Simulation summary

HSE predicts that Ruddlesden-Popper HfSr$_{2}$O$_{4}$ (I4/mmm, no. 139) has a magnetization M of 0.00 Bohr magnetons per atom.